Q: What does r²SCAN molecular dynamics give for a recoiling O atom in Al2O3 (corundum structure, bonded to 4 Al, 190-atom cell at 0 K, kicked along [-0.2 -0.8 1 -0.17], 61° from pointing at a bonded neighbour, on a line that passes 0.9 Å from the Al atom 3.1 Å ahead, one trajectory after a recoil of 24.8 eV)?
A: The final N_vac(Al) is 0.00, the final N_vac(O) is 1, the final count of defect atoms (interstitials + shifted atoms + antisites) is 2, the N_repl (same-species replacements) is 0.00 and the distance between the initial and final positions of the primary knock-on atom (PKA) is 2.5 angstrom.